{"compound": "Hg₂MgSeTe₂", "space_group": "No. 156", "system": "with the lattice vectors of Hg₂CdSeTe₂", "method": "DFT (r2SCAN)", "bulk modulus [GPa]": 37}
{"compound": "BaSc₂Te₄O₁₂", "space_group": "No. 2", "system": "[100] axis strained uniaxially by -2.4%", "method": "mBEEF", "onset of strong absorption (10 per μm) [eV]": 4.293, "reflectance at 589 nm [%]": 11.48, "refractive index at 589 nm": 2.025, "extinction coefficient at 589 nm": 0.000, "refractive index at 193 nm": 2.229, "extinction coefficient at 193 nm": 1.230}
{"compound": "FeCo4Pd", "space_group": "P3m1", "method": "EAM (force field)", "volume [Å³/atom]": 11.9}
{"compound": "ScAg2O4", "space_group": "I41/a", "system": "-1.5% uniaxial strain along [001]", "method": "DFT (r2SCAN)", "remark": "doubtful: the average over energy may be far from the value at the Fermi level itself, and can even change the other way", "density of states within about 0.4 eV of the Fermi level [states/eV per atom]": 0.501}
{"compound": "BaSrTi₂Sn₄O₁₂", "space_group": "No. 107", "system": "(001) in-plane biaxial strain of +1%", "method": "evGW0@r2SCAN", "calculated smallest direct gap [eV]": 3.741}
{"compound": "Ir₇Ge", "space_group": "No. 225", "method": "DFT (r2SCAN)", "energy of formation [eV/atom]": 0.00}
{"compound": "Co3NiAl2", "space_group": "Cm", "system": "+0.8% biaxial strain in the (100) plane", "method": "hybrid DFT (HSE06)", "calculated band gap [eV]": 0.00}
{"compound": "TaW₇", "space_group": "No. 123", "system": "(100) in-plane biaxial strain of -1%", "method": "DFT (LDA)", "density of states within about 0.2 eV of the Fermi level [states/eV per atom]": 0.365}